compound; case; functional; remark; result
OH-terminated amorphous SiO2 (4.1 OH nm⁻²); "reaction MoF6 → MoF5* + F* at a full inhibitor layer of bis(dimethylamino)dimethylsilane (bound by SiMe2(NMe2)2 + H* → SiC4H12N* + C2H7N; 2.1 per nm²), less one molecule per cell,, 1.45 nm² cell"; HSE06-D3(BJ)//r2SCAN+rVV10; "not checked against measurements; one patch of a glass that a learned potential made; the reference layer relaxed to a lower form; the slab has a lower form"; TS energy relative to separated reactants 1.49 eV
bare W(110); "reaction Hf(OiPr)4 → Hf(OiPr)3* + OiPr* (Hf(OiPr)4 = tetraisopropoxohafnium) at a full inhibitor layer of aniline (bound by aniline → C6H6N* + ½ H2; 2.0 per nm²), less one molecule per cell,, 1.48 nm² cell"; r2SCAN+rVV10; "not checked against measurements; an unconfirmed saddle"; "TS energy relative to separated reactants -2.57 eV; activation energy from the adsorbed state 0.84 eV; inhibitor-induced shift in transition-state energy (inhibited minus uninhibited surface, each at its best site) 0.91 eV"
a-Si3N4 with 4.3 NH2/nm² and 4.3 NH/nm²; "reaction [C2H3O2]* + WF6 → F* + [C2H3O2]WF5 at a full inhibitor layer of acetic acid (bound by AcOH + NH2* → C2H3O2* + NH3; 4.3 per nm²), less one molecule per cell,, 1.16 nm² cell"; r2SCAN+rVV10; "not checked against measurements; a higher saddle may lie on the way; an unconfirmed saddle; its edge-sharing tetrahedra may be unusually reactive; one patch of a glass that a learned potential made; the slab has a lower form"; "TS energy relative to separated reactants 0.81 eV; activation energy from the adsorbed state 1.65 eV"
Ru (0001), bare; "reaction Ru(chd)(CO)3 → Ru(chd)(CO)2* + CO* (Ru(chd)(CO)3 = tricarbonyl(1,3-cyclohexadiene)ruthenium) at a full inhibitor layer of 3-hexyne (bound by hexyne → C6H9* + ½ H2; 3.2 per nm²), less one molecule per cell,, 1.57 nm² cell"; optB88-vdW//r2SCAN+rVV10; "not checked against measurements; other bonds change too; the inhibitors move aside, over an unknown barrier; the top may be a constrained point on the way into the layer"; "TS energy relative to separated reactants -0.02 eV; inhibitor-induced shift in transition-state energy (inhibited minus uninhibited surface, each at its best site) 3.21 eV"
OH-terminated amorphous HfO2 (6.7 OH nm⁻²); "reaction [C6H5S]* + HfCp(NMe2)3 → NMe2* + [C6H5S]Hf(C5H5)(NMe2)2 (HfCp(NMe2)3 = (cyclopentadienyl)tris(dimethylamido)hafnium) at a full inhibitor layer of benzenethiol (bound by PhSH + OH* → C6H5S* + H2O; 4.2 per nm²), less one molecule per cell,, 1.19 nm² cell"; optB88-vdW//r2SCAN+rVV10; "not checked against measurements; from a constrained structure, not a true saddle; one patch of a glass that a learned potential made"; "TS energy relative to separated reactants 0.47 eV; activation energy from the adsorbed state 1.64 eV"
bare Cu(111); "reaction Hf(NEtMe)4 → C12H31HfN4* + H* (by C-H scission; Hf(NEtMe)4 = tetrakis(ethylmethylamido)hafnium) at a full inhibitor layer of ethanol (bound by EtOH → C2H5O* + ½ H2; 4.7 per nm²), less one molecule per cell,, 1.48 nm² cell"; optB88-vdW//r2SCAN+rVV10; not checked against measurements; "TS energy relative to separated reactants 0.13 eV; activation energy from the adsorbed state 1.36 eV; inhibitor-induced shift in transition-state energy (inhibited minus uninhibited surface, each at its best site) 1.06 eV"
OH-terminated amorphous Al2O3 (7.2 OH nm⁻²); "reaction [C2H5S]* + MoO2Cl2 → Cl* + [C2H5S]MoO2Cl at a full inhibitor layer of ethanethiol (bound by EtSH + OH* → C2H5S* + H2O; 4.5 per nm²), less one molecule per cell,, 1.11 nm² cell"; r2SCAN+rVV10; "not checked against measurements; one patch of a glass that a learned potential made; the slab has a lower form"; "TS energy relative to separated reactants -0.59 eV; activation energy from the adsorbed state 0.59 eV; reaction energy from the separated reactants to the adsorbed products -1.20 eV; overall reaction energy, separated reactants to separated products -0.35 eV"
bare TiN(100); "reaction [C4H10O3P]* + Mo(PhEt)2 → [C4H10O3P]Mo(PhEt)* + PhEt (Mo(PhEt)2 = bis(ethylbenzene)molybdenum) at a full inhibitor layer of butylphosphonic acid (bound by BuPO3H2 → PC4H10O3* + ½ H2; 5.6 per nm²), less one molecule per cell,, 1.78 nm² cell"; optB88-vdW//r2SCAN+rVV10; "not checked against measurements; from a constrained structure, not a true saddle; its electronic state is in doubt"; "TS energy relative to separated reactants 4.72 eV; activation energy from the adsorbed state 5.50 eV"